Computed values

With r2SCAN meta-GGA, we obtain for hcp Re a ΔHf of 0.00 eV/atom. Calculations on La2SbO2 (space group I4/mmm) with r²SCAN+rVV10 yield a ΔHf of -2.99 eV/atom. With r2SCAN meta-GGA, we obtain for Bi2UO6 (space group Immm, #71) a ΔHf of -2.18 eV/atom. With r2SCAN meta-GGA, we obtain for NaInO2 (space group R-3m, #166) a ΔHf of -1.88 eV/atom. With r²SCAN+rVV10, we obtain for ZrAgAu (space group Cmcm, #63) a ΔHf of -0.37 eV/atom. Calculations on KVF6 (space group R-3m) with r2SCAN meta-GGA yield a ΔHf of -3.09 eV/atom. Calculations on Ca3AsN (space group Pnma, #62) with r²SCAN+rVV10 yield a ΔHf of -1.33 eV/atom. With r²SCAN+rVV10, we obtain for Re3TeSe4 (space group P-1) a ΔHf of -0.37 eV/atom.